Task: estimate the DFT-r2SCAN result for BLaPtRh2 in P4/mmm, no. 123.
Answer: number of 5d electrons per platinum atom in filled states 8.8, E_F-referenced center of mass of the occupied Pt 5d partial DOS -4.28 eV, number of 2p electrons per boron atom in filled states 2.4 and E_F-referenced center of mass of the occupied B 2p partial DOS -5.07 eV

Task: estimate the DFT-r2SCAN result for BiCa2NSn in P4/mmm, no. 123.
Answer: number of 6p electrons per bismuth atom in filled states 4.2, E_F-referenced center of mass of the occupied Bi 6p partial DOS -2.61 eV, number of 2p electrons per nitrogen atom in filled states 4.5 and E_F-referenced center of mass of the occupied N 2p partial DOS -2.97 eV

Q: What does r²SCAN+rVV10 give for C14H13BrHgI2N4 in P-1, no. 2?
A: The number of 5d electrons per mercury atom in filled states is 9.9, the Hg 5d-band center vs. VBM (occupied states) is -5.49 eV, the number of 2p electrons per carbon atom in filled states is 2.7, the C 2p-band center vs. VBM (occupied states) is -4.98 eV, the number of 2p electrons per nitrogen atom in filled states is 3.4 and the N 2p-band center vs. VBM (occupied states) is -4.83 eV.

Q: What does r²SCAN+rVV10 give for C14H17N3O3 in P-1?
A: The number of 2p electrons per carbon atom in filled states is 2.8, the C 2p-band center vs. VBM (occupied states) is -5.32 eV, the number of 1s electrons per hydrogen atom in filled states is 0.7, the H 1s-band center vs. VBM (occupied states) is -5.74 eV, the number of 2p electrons per oxygen atom in filled states is 4.5 and the O 2p-band center vs. VBM (occupied states) is -4.32 eV.